Relaxed structures from a DFT study of Cr on Ag's site at the 1/2⟨110⟩ edge dislocation in Ag (Fm-3m)

They can include metastable forms and reference structures, such as a clean host or a free molecule. Learned potentials proposed many of the starting structures, and made any amorphous part.

The defect in the dipole's cell (Ag743Cr, net moment 4 μB), relaxed in PBEsol with the first 496 atoms held:
744
Lattice="44.7243 0 0 0.0742 28.0606 2.4825 0 0 9.93" pbc="T T T"
Ag 2.851 1.278 0.74
Ag 17.828 1.309 0.727
Ag 5.831 1.37 0.713
Ag 8.823 1.406 0.7
Ag 11.834 1.407 0.698
Ag 14.84 1.382 0.706
Ag 26.768 0.944 0.816
Ag 29.738 0.881 0.825
Ag 32.713 0.858 0.827
Ag 35.686 0.871 0.828
Ag 38.652 0.923 0.821
Ag 41.619 1.02 0.801
Ag 23.794 1.052 0.793
Ag 44.594 1.149 0.772
Ag 20.813 1.187 0.76
Ag 2.205 8.219 0.763
Ag 18.615 8.267 0.823
Ag 4.942 8.344 0.886
Ag 15.89 8.344 0.969
Ag 7.666 8.354 1.034
Ag 10.408 8.318 1.119
Ag 13.159 8.323 1.093
Ag 7.291 3.689 1.427
Ag 10.323 3.689 1.405
Ag 13.361 3.683 1.412
Ag 16.388 3.652 1.448
Ag 22.384 3.413 1.539
Ag 1.283 3.509 1.516
Ag 19.396 3.549 1.497
Ag 4.277 3.631 1.471
Ag 28.304 3.215 1.581
Ag 31.247 3.175 1.585
Ag 34.188 3.17 1.587
Ag 37.128 3.201 1.586
Ag 25.353 3.294 1.567
Ag 40.073 3.27 1.574
Ag 43.03 3.377 1.551
Ag 42.62 10.367 1.566
Ag 0.684 10.513 1.605
Ag 3.462 10.659 1.667
Ag 6.243 10.733 1.748
Ag 17.342 10.686 1.708
Ag 42.49 17.479 1.653
Ag 0.55 17.631 1.697
Ag 3.353 17.748 1.724
Ag 6.171 17.817 1.743
Ag 14.646 17.824 1.748
Ag 17.464 17.769 1.726
Ag 9.02 10.729 1.817
Ag 11.79 10.718 1.832
Ag 14.562 10.723 1.789
Ag 8.997 17.844 1.758
Ag 11.822 17.844 1.761
Ag 8.808 5.973 2.09
Ag 11.844 5.965 2.076
Ag 14.892 5.957 2.115
Ag 17.975 5.896 2.209
Ag 5.738 5.956 2.161
Ag 41.464 5.625 2.344
Ag 44.409 5.737 2.311
Ag 21.005 5.773 2.288
Ag 2.676 5.865 2.253
Ag 38.542 5.545 2.361
Ag 43.964 12.809 2.443
Ag 7.437 27.154 2.445
Ag 10.408 27.176 2.444
Ag 13.383 27.163 2.445
Ag 2.026 12.96 2.481
Ag 4.818 13.067 2.527
Ag 40.976 19.775 2.482
Ag 40.269 26.726 2.541
Ag 25.29 26.754 2.535
Ag 43.249 26.849 2.509
Ag 22.306 26.885 2.501
Ag 1.503 26.981 2.479
Ag 19.326 27.015 2.471
Ag 4.472 27.089 2.455
Ag 16.354 27.112 2.452
Ag 7.614 13.105 2.576
Ag 10.404 13.104 2.605
Ag 13.193 13.098 2.594
Ag 15.985 13.076 2.55
Ag 43.745 19.926 2.555
Ag 1.839 20.052 2.575
Ag 4.688 20.14 2.578
Ag 18.983 20.08 2.573
Ag 7.549 20.188 2.581
Ag 10.413 20.203 2.584
Ag 13.275 20.193 2.583
Ag 16.134 20.155 2.579
Ag 31.277 26.631 2.572
Ag 34.289 26.625 2.573
Ag 37.287 26.649 2.564
Ag 28.276 26.666 2.561
Ag 1.36 1.215 3.238
Ag 4.34 1.331 3.207
Ag 19.32 1.252 3.226
Ag 7.325 1.394 3.187
Ag 10.328 1.41 3.181
Ag 13.339 1.399 3.183
Ag 16.335 1.353 3.197
Ag 39.893 7.911 3.177
Ag 42.737 8.008 3.181
Ag 0.821 8.142 3.21
Ag 28.253 0.907 3.305
Ag 31.225 0.865 3.309
Ag 34.2 0.86 3.31
Ag 37.169 0.891 3.308
Ag 25.282 0.993 3.289
Ag 40.134 0.966 3.295
Ag 22.304 1.118 3.26
Ag 43.105 1.082 3.269
Ag 19.987 8.192 3.252
Ag 3.578 8.291 3.299
Ag 42.539 15.107 3.282
Ag 0.601 15.26 3.319
Ag 17.251 8.322 3.375
Ag 6.304 8.363 3.445
Ag 3.395 15.386 3.351
Ag 17.415 15.407 3.36
Ag 6.198 15.457 3.383
Ag 9.004 15.478 3.409
Ag 11.808 15.476 3.415
Ag 14.612 15.46 3.395
Ag 0.195 22.325 3.434
Ag 3.134 22.431 3.405
Ag 20.63 22.358 3.43
Ag 6.052 22.502 3.391
Ag 8.961 22.537 3.387
Ag 11.866 22.54 3.388
Ag 14.774 22.515 3.392
Ag 17.692 22.455 3.404
Ag 14.527 8.338 3.522
Ag 41.941 22.197 3.485
Ag 9.034 8.334 3.572
Ag 11.785 8.315 3.603
Ag 5.781 3.67 3.93
Ag 8.806 3.692 3.894
Ag 11.843 3.686 3.887
Ag 14.876 3.675 3.91
Ag 23.871 3.349 4.037
Ag 41.549 3.32 4.047
Ag 44.516 3.442 4.017
Ag 20.892 3.481 4.002
Ag 2.778 3.575 3.977
Ag 17.894 3.609 3.955
Ag 41.218 10.309 4.035
Ag 26.83 3.249 4.058
Ag 29.776 3.19 4.066
Ag 32.718 3.168 4.068
Ag 35.658 3.181 4.069
Ag 38.599 3.23 4.064
Ag 44.016 10.436 4.065
Ag 2.073 10.59 4.115
Ag 18.733 10.634 4.151
Ag 4.852 10.708 4.189
Ag 15.952 10.715 4.233
Ag 43.88 17.557 4.16
Ag 1.949 17.695 4.195
Ag 4.76 17.789 4.216
Ag 7.584 17.835 4.234
Ag 10.41 17.846 4.244
Ag 13.234 17.837 4.239
Ag 16.056 17.802 4.22
Ag 22.225 24.591 4.223
Ag 43.327 24.556 4.23
Ag 1.575 24.684 4.197
Ag 19.252 24.716 4.192
Ag 4.529 24.784 4.176
Ag 7.472 24.844 4.168
Ag 16.298 24.805 4.175
Ag 10.412 24.866 4.168
Ag 13.353 24.854 4.169
Ag 7.633 10.738 4.27
Ag 10.406 10.721 4.314
Ag 13.175 10.72 4.3
Ag 37.328 24.352 4.319
Ag 40.337 24.427 4.273
Ag 16.433 5.937 4.64
Ag 7.278 5.972 4.6
Ag 10.327 5.968 4.559
Ag 13.363 5.963 4.571
Ag 19.499 5.839 4.736
Ag 4.199 5.92 4.693
Ag 37.086 5.52 4.848
Ag 40.001 5.581 4.837
Ag 22.495 5.708 4.795
Ag 42.932 5.678 4.812
Ag 1.173 5.801 4.769
Ag 42.57 12.736 4.909
Ag 0.633 12.886 4.944
Ag 2.988 27.04 4.948
Ag 5.954 27.127 4.931
Ag 14.869 27.143 4.93
Ag 17.839 27.069 4.942
Ag 8.922 27.17 4.926
Ag 11.896 27.174 4.927
Ag 3.421 13.022 4.986
Ag 17.383 13.045 5.007
Ag 6.216 13.094 5.035
Ag 42.354 19.851 5.01
Ag 26.782 26.703 5.033
Ag 38.779 26.68 5.037
Ag 23.798 26.817 5.001
Ag 41.759 26.784 5.008
Ag 44.739 26.916 4.976
Ag 20.815 26.952 4.968
Ag 9.01 13.107 5.078
Ag 11.798 13.101 5.087
Ag 14.588 13.092 5.058
Ag 0.425 19.994 5.052
Ag 3.261 20.101 5.06
Ag 17.561 20.123 5.059
Ag 6.118 20.168 5.062
Ag 8.981 20.199 5.065
Ag 11.844 20.201 5.067
Ag 14.705 20.178 5.064
Ag 29.774 26.643 5.051
Ag 32.783 26.625 5.056
Ag 35.791 26.632 5.053
Ag 44.594 1.149 5.736
Ag 20.813 1.187 5.725
Ag 2.851 1.278 5.705
Ag 17.828 1.309 5.692
Ag 5.831 1.37 5.678
Ag 8.823 1.406 5.665
Ag 11.834 1.407 5.663
Ag 14.84 1.382 5.671
Ag 41.318 7.954 5.66
Ag 44.147 8.07 5.673
Ag 2.206 8.219 5.728
Ag 26.768 0.944 5.781
Ag 29.738 0.881 5.79
Ag 32.713 0.858 5.792
Ag 35.686 0.87 5.793
Ag 38.651 0.923 5.786
Ag 41.619 1.02 5.766
Ag 23.794 1.052 5.758
Ag 18.615 8.267 5.788
Ag 43.932 15.184 5.784
Ag 1.997 15.329 5.818
Ag 4.796 15.429 5.849
Ag 4.942 8.344 5.851
Ag 15.89 8.344 5.934
Ag 16.013 15.44 5.86
Ag 7.601 15.472 5.88
Ag 10.407 15.479 5.898
Ag 13.21 15.471 5.89
Ag 43.437 22.262 5.939
Ag 1.668 22.382 5.9
Ag 19.157 22.411 5.897
Ag 4.594 22.471 5.879
Ag 7.507 22.523 5.871
Ag 10.414 22.542 5.87
Ag 13.32 22.531 5.872
Ag 16.231 22.489 5.879
Ag 7.666 8.354 5.999
Ag 40.428 22.137 6.005
Ag 10.408 8.318 6.084
Ag 13.159 8.323 6.058
Ag 4.277 3.631 6.436
Ag 7.291 3.689 6.392
Ag 10.324 3.689 6.37
Ag 13.361 3.683 6.378
Ag 16.388 3.652 6.413
Ag 28.304 3.215 6.546
Ag 25.353 3.294 6.532
Ag 40.073 3.27 6.54
Ag 22.384 3.413 6.504
Ag 43.03 3.377 6.516
Ag 1.283 3.509 6.481
Ag 19.396 3.549 6.462
Ag 42.62 10.367 6.531
Ag 31.247 3.175 6.55
Ag 34.188 3.17 6.552
Ag 37.128 3.201 6.55
Ag 0.684 10.512 6.57
Ag 3.462 10.659 6.632
Ag 42.49 17.479 6.618
Ag 8.942 24.859 6.65
Ag 6.243 10.733 6.713
Ag 17.343 10.687 6.673
Ag 0.55 17.631 6.662
Ag 3.353 17.748 6.689
Ag 6.171 17.817 6.708
Ag 8.997 17.844 6.723
Ag 11.822 17.844 6.725
Ag 14.646 17.824 6.713
Ag 17.464 17.769 6.691
Ag 41.834 24.489 6.733
Ag 0.092 24.622 6.695
Ag 3.054 24.738 6.667
Ag 20.736 24.657 6.689
Ag 6.001 24.819 6.653
Ag 14.825 24.834 6.654
Ag 17.773 24.765 6.664
Ag 11.883 24.864 6.651
Ag 9.02 10.73 6.781
Ag 11.79 10.718 6.797
Ag 14.563 10.723 6.754
Ag 38.835 24.379 6.779
Ag 11.843 5.965 7.041
Ag 5.738 5.956 7.126
Ag 8.807 5.973 7.055
Ag 14.893 5.957 7.08
Ag 2.676 5.865 7.218
Ag 17.974 5.896 7.174
Ag 38.542 5.546 7.326
Ag 41.464 5.625 7.309
Ag 44.409 5.737 7.276
Ag 21.005 5.773 7.252
Ag 43.964 12.809 7.408
Ag 2.026 12.96 7.446
Ag 40.976 19.775 7.447
Ag 1.503 26.981 7.444
Ag 19.326 27.015 7.436
Ag 4.472 27.089 7.42
Ag 16.354 27.112 7.416
Ag 7.437 27.154 7.41
Ag 10.408 27.176 7.409
Ag 13.383 27.163 7.411
Ag 4.818 13.067 7.492
Ag 7.614 13.105 7.541
Ag 15.985 13.076 7.515
Ag 43.745 19.926 7.52
Ag 1.839 20.052 7.54
Ag 4.688 20.14 7.543
Ag 18.983 20.08 7.538
Ag 7.549 20.188 7.546
Ag 10.413 20.203 7.549
Ag 13.275 20.193 7.548
Ag 16.134 20.155 7.544
Ag 31.277 26.631 7.537
Ag 34.289 26.625 7.538
Ag 37.287 26.649 7.529
Ag 28.276 26.666 7.526
Ag 40.269 26.726 7.506
Ag 25.29 26.754 7.5
Ag 43.249 26.849 7.474
Ag 22.306 26.885 7.466
Ag 10.404 13.104 7.57
Ag 13.192 13.098 7.559
Ag 10.327 1.41 8.146
Ag 13.339 1.398 8.148
Ag 39.893 7.911 8.141
Ag 42.737 8.008 8.146
Ag 22.304 1.118 8.225
Ag 43.105 1.082 8.234
Ag 1.36 1.215 8.203
Ag 4.34 1.331 8.172
Ag 19.32 1.252 8.191
Ag 7.325 1.394 8.152
Ag 16.335 1.353 8.162
Ag 0.821 8.142 8.175
Ag 19.987 8.192 8.217
Ag 42.539 15.107 8.247
Ag 28.253 0.907 8.27
Ag 31.225 0.865 8.274
Ag 34.2 0.86 8.275
Ag 37.169 0.891 8.273
Ag 25.282 0.993 8.254
Ag 40.134 0.966 8.26
Ag 3.578 8.291 8.264
Ag 17.251 8.322 8.34
Ag 0.601 15.26 8.284
Ag 3.395 15.386 8.316
Ag 17.414 15.407 8.325
Ag 6.198 15.457 8.348
Ag 6.304 8.363 8.41
Ag 9.004 15.478 8.374
Ag 11.808 15.476 8.38
Ag 14.612 15.46 8.36
Ag 41.941 22.198 8.45
Ag 0.196 22.325 8.399
Ag 3.134 22.43 8.37
Ag 20.63 22.358 8.395
Ag 6.052 22.502 8.356
Ag 8.961 22.537 8.352
Ag 11.866 22.54 8.353
Ag 14.774 22.515 8.357
Ag 17.692 22.455 8.369
Ag 9.034 8.333 8.537
Ag 14.527 8.338 8.487
Ag 11.785 8.315 8.568
Ag 2.778 3.575 8.942
Ag 17.894 3.609 8.92
Ag 5.782 3.67 8.895
Ag 8.805 3.692 8.86
Ag 11.843 3.686 8.852
Ag 14.877 3.675 8.874
Ag 26.83 3.249 9.023
Ag 29.776 3.19 9.031
Ag 32.718 3.168 9.033
Ag 35.658 3.181 9.034
Ag 38.599 3.23 9.029
Ag 23.871 3.349 9.002
Ag 41.55 3.319 9.012
Ag 44.516 3.442 8.982
Ag 20.893 3.481 8.967
Ag 41.218 10.309 9
Ag 44.016 10.436 9.03
Ag 2.073 10.59 9.08
Ag 18.732 10.634 9.116
Ag 43.88 17.557 9.124
Ag 4.529 24.783 9.141
Ag 7.472 24.844 9.133
Ag 16.298 24.805 9.14
Ag 10.413 24.866 9.133
Ag 13.353 24.854 9.134
Ag 4.852 10.708 9.154
Ag 7.633 10.737 9.235
Ag 15.952 10.715 9.198
Ag 1.949 17.695 9.159
Ag 4.761 17.789 9.18
Ag 7.584 17.835 9.198
Ag 10.41 17.847 9.208
Ag 13.234 17.837 9.203
Ag 16.056 17.802 9.184
Ag 40.337 24.427 9.238
Ag 22.225 24.591 9.188
Ag 43.327 24.556 9.195
Ag 1.575 24.684 9.162
Ag 19.252 24.716 9.157
Ag 10.405 10.721 9.279
Ag 13.175 10.721 9.265
Ag 37.328 24.352 9.284
Ag 10.328 5.968 9.524
Ag 13.363 5.963 9.535
Ag 16.434 5.937 9.606
Ag 7.278 5.973 9.566
Ag 1.173 5.801 9.734
Ag 19.5 5.839 9.701
Ag 4.199 5.92 9.658
Ag 37.086 5.52 9.813
Ag 40.001 5.581 9.802
Ag 22.495 5.708 9.76
Ag 42.932 5.678 9.777
Ag 42.57 12.736 9.874
Ag 0.633 12.886 9.909
Ag 44.739 26.916 9.94
Ag 2.988 27.04 9.912
Ag 20.815 26.952 9.932
Ag 5.954 27.127 9.895
Ag 14.869 27.143 9.894
Ag 17.839 27.069 9.906
Ag 8.921 27.17 9.89
Ag 11.896 27.174 9.892
Ag 3.421 13.022 9.951
Ag 17.383 13.045 9.972
Ag 6.216 13.094 10
Ag 9.01 13.106 10.043
Ag 14.588 13.092 10.023
Ag 42.354 19.851 9.974
Ag 0.425 19.994 10.016
Ag 3.261 20.101 10.024
Ag 17.561 20.123 10.023
Ag 6.118 20.168 10.026
Ag 8.981 20.199 10.029
Ag 11.844 20.201 10.031
Ag 14.705 20.178 10.028
Ag 29.774 26.643 10.015
Ag 32.783 26.625 10.02
Ag 35.791 26.632 10.017
Ag 26.782 26.703 9.997
Ag 38.779 26.68 10.001
Ag 23.798 26.817 9.965
Ag 41.759 26.784 9.972
Ag 11.798 13.101 10.052
Ag 41.318 7.954 10.625
Ag 44.147 8.07 10.638
Ag 43.932 15.184 10.748
Ag 1.997 15.329 10.782
Ag 4.796 15.429 10.813
Ag 16.014 15.439 10.824
Ag 7.601 15.472 10.844
Ag 4.595 22.471 10.843
Ag 7.507 22.523 10.835
Ag 10.414 22.542 10.834
Ag 13.32 22.531 10.836
Ag 16.231 22.489 10.843
Ag 10.406 15.479 10.862
Ag 13.21 15.471 10.854
Ag 43.437 22.262 10.903
Ag 1.668 22.382 10.864
Ag 19.158 22.411 10.861
Ag 40.428 22.137 10.969
Ag 3.054 24.739 11.631
Ag 6.002 24.819 11.617
Ag 14.825 24.834 11.618
Ag 17.773 24.765 11.628
Ag 8.943 24.859 11.614
Ag 11.883 24.864 11.615
Ag 38.835 24.379 11.743
Ag 41.834 24.489 11.697
Ag 0.092 24.622 11.659
Ag 20.736 24.657 11.653
Ag 21.371 8.113 0.733
Ag 28.518 10.226 1.527
Ag 31.339 10.198 1.511
Ag 34.164 10.189 1.51
Ag 36.991 10.206 1.524
Ag 39.812 10.262 1.542
Ag 25.703 10.289 1.552
Ag 22.903 10.407 1.586
Ag 20.121 10.562 1.635
Ag 39.711 17.345 1.583
Ag 25.835 17.371 1.586
Ag 23.056 17.514 1.652
Ag 20.269 17.664 1.696
Ag 32.774 19.718 2.15
Ag 30.027 19.695 2.206
Ag 35.52 19.69 2.205
Ag 23.973 5.65 2.331
Ag 29.959 12.582 2.344
Ag 32.761 12.557 2.337
Ag 35.564 12.558 2.349
Ag 27.301 19.696 2.348
Ag 38.246 19.674 2.345
Ag 29.819 5.512 2.362
Ag 32.726 5.493 2.365
Ag 35.632 5.503 2.367
Ag 26.905 5.563 2.353
Ag 27.156 12.611 2.384
Ag 38.371 12.589 2.378
Ag 24.358 12.707 2.421
Ag 41.173 12.673 2.41
Ag 21.568 12.853 2.458
Ag 18.779 12.996 2.5
Ag 24.572 19.806 2.481
Ag 21.803 19.96 2.551
Ag 31.369 14.937 3.141
Ag 34.159 14.929 3.15
Ag 31.307 7.839 3.169
Ag 34.17 7.833 3.17
Ag 25.595 7.933 3.179
Ag 28.448 7.87 3.172
Ag 37.033 7.854 3.174
Ag 22.768 8.043 3.195
Ag 36.952 14.932 3.188
Ag 25.791 15.013 3.24
Ag 28.589 14.95 3.18
Ag 39.749 14.985 3.238
Ag 23.001 15.145 3.288
Ag 20.212 15.297 3.324
Ag 23.609 22.23 3.48
Ag 26.656 22.117 3.568
Ag 38.895 22.091 3.57
Ag 29.736 22.069 3.653
Ag 32.778 22.068 3.68
Ag 35.818 22.059 3.653
Ag 32.771 17.314 3.923
Ag 29.928 10.206 4
Ag 32.751 10.19 3.991
Ag 35.577 10.194 3.999
Ag 38.402 10.229 4.015
Ag 24.301 10.342 4.05
Ag 27.109 10.25 4.021
Ag 27.224 17.329 4.029
Ag 30.001 17.31 3.955
Ag 35.542 17.299 3.95
Ag 38.321 17.309 4.024
Ag 21.511 10.483 4.09
Ag 24.444 17.437 4.105
Ag 41.102 17.404 4.103
Ag 21.664 17.593 4.159
Ag 18.869 17.723 4.194
Ag 31.26 24.348 4.346
Ag 34.3 24.343 4.347
Ag 28.231 24.368 4.315
Ag 25.218 24.456 4.268
Ag 31.398 19.715 4.647
Ag 34.149 19.709 4.646
Ag 28.364 5.533 4.841
Ag 31.273 5.498 4.846
Ag 34.179 5.493 4.849
Ag 25.442 5.601 4.827
Ag 28.557 12.587 4.847
Ag 31.359 12.563 4.821
Ag 34.162 12.556 4.822
Ag 36.968 12.568 4.845
Ag 28.662 19.687 4.755
Ag 36.885 19.673 4.752
Ag 39.773 12.623 4.877
Ag 25.756 12.652 4.886
Ag 22.961 12.776 4.922
Ag 25.939 19.737 4.902
Ag 39.609 19.71 4.901
Ag 20.175 12.93 4.96
Ag 23.194 19.885 5.007
Ag 20.398 20.025 5.048
Ag 32.767 14.932 5.63
Ag 35.554 14.927 5.649
Ag 29.877 7.848 5.653
Ag 32.738 7.833 5.651
Ag 35.601 7.84 5.654
Ag 27.02 7.896 5.658
Ag 38.464 7.878 5.658
Ag 24.178 7.983 5.667
Ag 21.371 8.113 5.698
Ag 29.979 14.938 5.651
Ag 27.186 14.972 5.7
Ag 38.351 14.95 5.695
Ag 41.145 15.039 5.743
Ag 24.395 15.072 5.749
Ag 21.607 15.223 5.788
Ag 18.815 15.359 5.824
Ag 22.112 22.297 5.933
Ag 25.124 22.166 6.002
Ag 28.2 22.085 6.099
Ag 37.353 22.066 6.101
Ag 31.26 22.069 6.155
Ag 34.293 22.062 6.156
Ag 31.386 17.312 6.416
Ag 34.155 17.308 6.411
Ag 28.517 10.223 6.492
Ag 31.339 10.195 6.476
Ag 34.164 10.189 6.476
Ag 36.99 10.206 6.489
Ag 25.703 10.289 6.518
Ag 39.812 10.262 6.507
Ag 28.614 17.31 6.473
Ag 36.93 17.296 6.466
Ag 39.712 17.345 6.549
Ag 22.904 10.407 6.55
Ag 20.122 10.562 6.6
Ag 25.833 17.372 6.552
Ag 23.055 17.515 6.617
Ag 20.269 17.664 6.661
Ag 23.72 24.521 6.726
Ag 32.78 24.346 6.833
Ag 35.815 24.341 6.818
Ag 26.722 24.403 6.775
Ag 29.744 24.353 6.818
Ag 32.773 19.718 7.115
Ag 30.027 19.7 7.172
Ag 35.52 19.69 7.17
Ag 29.819 5.511 7.328
Ag 32.725 5.493 7.331
Ag 35.632 5.503 7.331
Ag 26.905 5.563 7.319
Ag 23.973 5.65 7.296
Ag 27.156 12.612 7.35
Ag 29.958 12.57 7.315
Ag 32.76 12.558 7.302
Ag 35.565 12.558 7.314
Ag 38.371 12.589 7.344
Ag 27.301 19.697 7.312
Ag 38.247 19.675 7.31
Ag 24.357 12.707 7.386
Ag 41.173 12.673 7.376
Ag 21.568 12.853 7.423
Ag 24.572 19.806 7.446
Ag 18.78 12.996 7.465
Ag 21.802 19.96 7.516
Ag 31.307 7.839 8.134
Ag 34.171 7.832 8.135
Ag 25.595 7.932 8.144
Ag 28.448 7.87 8.138
Ag 37.033 7.855 8.139
Ag 31.368 14.932 8.13
Ag 34.159 14.928 8.12
Ag 22.768 8.043 8.16
Ag 28.587 14.947 8.168
Ag 36.951 14.932 8.152
Ag 25.79 15.013 8.21
Ag 39.748 14.985 8.203
Ag 23 15.145 8.252
Ag 20.212 15.297 8.289
Ag 23.609 22.23 8.445
Ag 26.655 22.117 8.532
Ag 38.896 22.092 8.535
Ag 29.736 22.069 8.619
Ag 32.777 22.067 8.645
Ag 35.818 22.059 8.619
Ag 30.001 17.298 8.928
Ag 32.771 17.314 8.888
Ag 35.541 17.299 8.915
Ag 27.109 10.25 8.986
Ag 29.928 10.209 8.966
Ag 32.752 10.189 8.956
Ag 35.577 10.194 8.964
Ag 38.402 10.229 8.98
Ag 24.301 10.342 9.015
Ag 27.223 17.33 8.994
Ag 38.321 17.309 8.989
Ag 21.511 10.483 9.055
Ag 24.444 17.437 9.07
Ag 41.102 17.404 9.068
Ag 21.664 17.594 9.124
Ag 18.868 17.723 9.159
Ag 25.218 24.456 9.233
Ag 31.261 24.348 9.311
Ag 34.299 24.342 9.312
Ag 28.231 24.368 9.281
Ag 31.397 19.711 9.612
Ag 34.149 19.709 9.612
Ag 28.663 19.684 9.719
Ag 36.885 19.673 9.716
Ag 28.364 5.533 9.807
Ag 31.273 5.499 9.812
Ag 34.178 5.494 9.814
Ag 25.442 5.602 9.792
Ag 28.561 12.597 9.816
Ag 31.355 12.574 9.791
Ag 34.16 12.556 9.787
Ag 36.967 12.568 9.81
Ag 39.773 12.623 9.842
Ag 25.757 12.652 9.851
Ag 22.963 12.776 9.887
Ag 20.175 12.929 9.925
Ag 25.94 19.738 9.868
Ag 39.609 19.71 9.867
Ag 23.194 19.886 9.971
Ag 20.398 20.025 10.013
Ag 32.738 7.834 10.617
Ag 35.602 7.84 10.62
Ag 27.02 7.897 10.623
Ag 29.877 7.851 10.618
Ag 38.465 7.878 10.623
Ag 24.177 7.982 10.632
Cr 29.979 14.939 10.616
Ag 32.754 14.931 10.595
Ag 35.558 14.927 10.614
Ag 38.353 14.95 10.66
Ag 27.199 14.971 10.663
Ag 41.146 15.039 10.708
Ag 24.392 15.072 10.713
Ag 21.605 15.224 10.754
Ag 18.814 15.359 10.789
Ag 22.112 22.297 10.898
Ag 25.122 22.167 10.966
Ag 28.2 22.082 11.064
Ag 31.26 22.066 11.121
Ag 34.295 22.063 11.121
Ag 37.354 22.066 11.065
Ag 28.617 17.3 11.433
Ag 31.383 17.3 11.378
Ag 34.154 17.307 11.376
Ag 36.929 17.295 11.431
Ag 26.723 24.401 11.739
Ag 23.719 24.521 11.691
Ag 32.779 24.345 11.797
Ag 35.816 24.342 11.783
Ag 29.744 24.352 11.782
